First-principles data

Q: What does DFT-r2SCAN give for Ge (Fd-3m) (tensile loading in the [111] direction, uniaxial stress state)?
A: The transverse strain perpendicular to the loading direction and to [1-10] at 15% tensile strain is -1.2 %, the transverse strain perpendicular to the loading direction and to [1-10] at 17.5% tensile strain is -1.3 %, the transverse strain perpendicular to the loading direction and to [1-10] at 20% tensile strain is -1.5 % and the transverse strain perpendicular to the loading direction and to [1-10] at 22.5% tensile strain is -1.2 %.

Q: What does DFT-r2SCAN give for N1 Ti1 (Fm-3m) (tensile loading in the [111] direction, uniaxial stress state)?
A: The transverse strain perpendicular to the loading direction and to [1-10] at 15% tensile strain is -2.7 %.

Q: What does DFT-r2SCAN give for Al1 N1 (P6_3mc) (B4 phase, fixed isotropic pressure 4 GPa, tensile axis [0001], all other stresses relaxed, hydrostatic state as the reference for stress and strain)?
A: The lateral strain in the [2-1-10] direction at 15% elongation is -1.5 %, the lateral strain in the [2-1-10] direction at 17.5% elongation is -1.5 %, the lateral strain in the [2-1-10] direction at 18.8% elongation is -1.4 % and the lateral strain in the [2-1-10] direction at 20% elongation is -1.3 %.

Q: What does DFT-r2SCAN give for NiSi (Pnma) (MnP-type structure, axes b < a < c, in tension along [010], other stresses relaxed)?
A: The transverse strain perpendicular to the loading direction and to [100] at 1% tensile strain is -0.5 %, the transverse strain perpendicular to the loading direction and to [100] at 2.5% tensile strain is -1.1 %, the transverse strain perpendicular to the loading direction and to [100] at 5% tensile strain is -2.2 %, the transverse strain perpendicular to the loading direction and to [100] at 7.5% tensile strain is -3.3 %, the transverse strain perpendicular to the loading direction and to [100] at 8.8% tensile strain is -4.0 % and the transverse strain perpendicular to the loading direction and to [100] at 10% tensile strain is -5.1 %.

Q: What does DFT-r2SCAN give for a periodically ordered alloy containing 1 S_As per 8 As lattice sites in As1 Ga1 (F-43m) (charge-neutral Ga8As7S cell with F-43m symmetry, under [111] uniaxial tensile stress, remaining stresses zero)?
A: The lateral strain in the [1-10] direction at 1% elongation is -0.2 %, the lateral strain in the [1-10] direction at 2.5% elongation is -0.6 %, the lateral strain in the [1-10] direction at 5% elongation is -1.1 %, the lateral strain in the [1-10] direction at 7.5% elongation is -1.5 %, the lateral strain in the [1-10] direction at 10% elongation is -1.8 % and the lateral strain in the [1-10] direction at 11.2% elongation is -1.9 %.

Task: estimate the DFT-r2SCAN result for a periodically ordered alloy containing 1 Be_Si per 16 Si lattice sites in Si (Fd-3m) (charge-neutral Si15Be cell with F-43m symmetry, under [111] uniaxial tensile stress, remaining stresses zero).
Answer: transverse strain perpendicular to the loading direction and to [1-10] at 15% tensile strain -2.6 %, transverse strain perpendicular to the loading direction and to [1-10] at 17.5% tensile strain -2.8 %, transverse strain perpendicular to the loading direction and to [1-10] at 20% tensile strain -2.9 %, transverse strain perpendicular to the loading direction and to [1-10] at 22.5% tensile strain -3.1 % and transverse strain perpendicular to the loading direction and to [1-10] at 25% tensile strain -3.2 %

Q: What does DFT-r2SCAN give for a periodically ordered alloy containing 1 Sc_Ga per 6 Ga lattice sites in Ga1 N1 (P6_3mc) (wurtzite, charge-neutral Ga5ScN6 supercell, space group P31m, uniaxial tension along [0001], other stress components relaxed)?
A: The transverse strain perpendicular to the loading direction and to [2-1-10] at 1% tensile strain is -0.2 %, the transverse strain perpendicular to the loading direction and to [2-1-10] at 2.5% tensile strain is -0.6 %, the transverse strain perpendicular to the loading direction and to [2-1-10] at 5% tensile strain is -1.1 %, the transverse strain perpendicular to the loading direction and to [2-1-10] at 7.5% tensile strain is -1.5 %, the transverse strain perpendicular to the loading direction and to [2-1-10] at 10% tensile strain is -1.8 % and the transverse strain perpendicular to the loading direction and to [2-1-10] at 12.5% tensile strain is -2.0 %.

Task: estimate the DFT-r2SCAN result for Cu (Fm-3m) (tensile loading in the [210] direction, uniaxial stress state).
Answer: lateral strain in the [001] direction at 10% elongation -10.3 %

Task: estimate the DFT-r2SCAN result for In1 P1 (F-43m) (tensile loading in the [221] direction, uniaxial stress state).
Answer: lateral strain in the [1-10] direction at 15% elongation -0.2 %, lateral strain in the [1-10] direction at 17.5% elongation -0.1 %, lateral strain in the [1-10] direction at 20% elongation 0.1 % and lateral strain in the [1-10] direction at 22.5% elongation 0.2 %

Q: What does DFT-r2SCAN give for Al (Fm-3m) (constant hydrostatic P = 8 GPa, tension ∥ [100], other σij relaxed, σ and ε referenced to the state under P alone) (remark: past the first instability in r2SCAN)?
A: The lateral strain in the [010] direction at 17.5% elongation is -3.6 %, the lateral strain in the [010] direction at 20% elongation is -3.9 %, the lateral strain in the [010] direction at 22.5% elongation is -4.1 %, the lateral strain in the [010] direction at 25% elongation is -4.3 %, the lateral strain in the [010] direction at 27.5% elongation is -4.5 % and the lateral strain in the [010] direction at 30% elongation is -4.7 %.